Computed values

- freestanding (-111)-oriented monoclinic HfO2 (P21/c) thin film with a thickness of 6 cation layers, bare, doped with 1 La for Hf and 1 F for O per 44 Å² cell, dopants in the middle layers: LDA on r2SCAN+rVV10 geometries (remark: not checked against measurements) solution energy (taking up hexagonal La2O3 and HF and giving off monoclinic HfO2 and H2O) 0.038 eV per La, magnitude of the change on doping in the vacuum-level step 0.38 eV